DFT results

Within PET-OMAD-S (machine-learned potential), a two-dimensional structure of VWNbS₆ is found to have an enthalpy of formation of -1.00 eV per atom.
Within r2SCAN meta-GGA, ordered Ge₀.₂₅Si₀.₇₅O₂ (No. 10) (remark: doubtful: it includes the strain energy of another functional's geometry) is found to have an enthalpy of formation of -2.62 eV per atom.
Within GGA-PBEsol, Ni₂La₂I (No. 187) is found to have an enthalpy of formation of -0.79 eV per atom.
Within PBE+U, NiAuNa₄O₅ (No. 63) is found to have an enthalpy of formation of -1.33 eV per atom.
NbTaC (No. 156) was studied in MACE-MPA-0 (machine-learned potential), where its enthalpy of formation equals -0.58 eV per atom.
Within GGA-PBEsol, Nb₄N₅ (No. 87) is found to have an enthalpy of formation of -1.27 eV per atom.
Ru2PtNi (Pmmm) was studied in DFT-LDA (remark: doubtful: it includes the strain energy of another functional's geometry), where its enthalpy of formation equals 0.14 eV per atom.
Within GGA-PBE, AlSc₆YN₈ (No. 25) is found to have an enthalpy of formation of -1.72 eV per atom.